{"formula": "gaseous HfCp(OMe)⁻", "case": "doublet, anion of: (cyclopentadienyl)(methoxo)hafnium", "xc": "ωB97X-D3(BJ)", "shortest centre–ligand Hf–C bond distance [angstrom]": 2.486, "max. central atom-ligand distance d(Hf-C) [angstrom]": 2.621, "Hf–O distance [angstrom]": 1.944, "Cg–Hf–O angle (Cg = Cp ring centroid) [degrees]": 177}